First-principles data

formula & symmetry & system & functional & remark & electron effective mass [mₑ] & experiment \\
\hline
mercury titanium oxide HgTiO$_{3}$ & R$\bar{3}$c, rhombohedral & +1% axial strain in the [1$\bar{1}$00] direction & PBEsol & - & 0.42 & - \\
scandium tantalum oxide ScTaO$_{4}$ & Cmmm, orthorhombic & constrained to the AlTaO$_{4}$ lattice & PBE & doubtful & 0.73 & - \\
cubic HfO$_{2}$ & Fm$\bar{3}$m, cubic & at 3 GPa & r2SCAN & - & 0.85 & - \\
rubidium sodium platinum iodide RbNaPtI$_{6}$ & F$\bar{4}$3m, cubic & - & PBE & doubtful: the gap is so narrow that the bands may be inverted & 0.28 & - \\
magnesium zinc selenide MgZnSe$_{2}$ & R3m, rhombohedral & - & PBE+D4 & - & 0.12 & - \\
Hf$_{3}$SSe$_{5}$ & R3, rhombohedral & -0.5% (0001) biaxial strain & r2SCAN+D3(BJ) & - & 0.49 & - \\
Na6CdBr8 & Fm-3m & on the lattice of Na6CdCl8 & PBEsol & - & 0.36 & - \\
YLuO3 & Pm-3m & - & PBE & - & 0.58 & - \\
lanthanum yttrium oxide La$_{4}$Y$_{2}$O$_{9}$ & R3, rhombohedral & -1% (0001) biaxial strain & PBEsol & - & 1.15 & - \\
27R-SiC & - & +0.8% axial strain in the [11$\bar{2}$0] direction & PBEsol & - & 0.39 & unstrained SiC (phase not stated): electron mass = 0.6 m_e \\
scandium indium aluminum nitride Sc$_{5}$InAlN$_{7}$ & Cm, monoclinic & - & revPBE & - & 0.42 & - \\
rubidium lithium vanadium sulfide Rb$_{2}$LiVS$_{4}$ & Fddd, orthorhombic & - & PBE & - & 1.73 & - \\
indium phosphide InP & - & +1.5% axial strain in the [110] direction & LDA & - & 0.04 & unstrained InP (F-43m): electron mass = 0.079 m_e (interband magnetooptic transitions) \\
SnSi$_{2}$O$_{6}$ & C222, orthorhombic & at 5 GPa & r2SCAN & - & 0.62 & - \\
SnSi5C6 & P3m1 & -2.4% biaxial strain in the (0001) plane & GFN1-xTB (tight binding) & - & 0.88 & - \\
rhombohedral TaBiBa$_{2}$O$_{6}$ & - & +2% (0001) biaxial strain & LDA & - & 0.49 & - \\
LiBeAs & P4/nmm & - & GLLB-SC & - & 0.33 & - \\
HgCd$_{2}$SSe$_{2}$ & I$\bar{4}$m2, tetragonal & - & r2SCAN & - & 0.06 & - \\
ZrSiC$_{2}$ & P6$_{3}$mc, hexagonal & -2% (10$\bar{1}$0) biaxial strain & PBEsol & doubtful: the k-points may have missed a band edge, or a crossing of bands & 0.22 & - \\
copper phosphide CuP$_{2}$ & P2$_{1}$/c, monoclinic & +1.5% shear, axes [010] and [001] & PBE & doubtful & 0.39 & - \\
strontium zirconium hafnium oxide Sr$_{2}$ZrHfO$_{6}$ & I4/m, tetragonal & - & LDA & - & 0.67 & - \\
indium gallium aluminum nitride InGaAlN$_{3}$ & Imm2, orthorhombic & - & r2SCAN & - & 0.18 & - \\
calcium tin zinc oxide CaSn$_{2}$ZnO$_{4}$ & P4mm, tetragonal & - & LDA & - & 0.61 & - \\
β-Sc$_{3}$LaB$_{4}$O$_{12}$ & R32, rhombohedral & -3% axial strain in the [1$\bar{1}$00] direction & PBEsol & - & 5.29 & - \\